{"formula": "VAu₃", "sg": "P6₃/mmc, No. 194", "xc": "PBEsol+SOC", "remark": "not the ground state", "magnetic moment per atom [Bohr magnetons per atom]": 0.65}